- Ba3SrSn4O12 (P-42m): GGA-PBEsol (remark: doubtful: it includes the strain energy of another functional's geometry) enthalpy of mixing ΔH_mix from the I4/mcm end members SrSnO3 and BaSnO3 7.832 meV/atom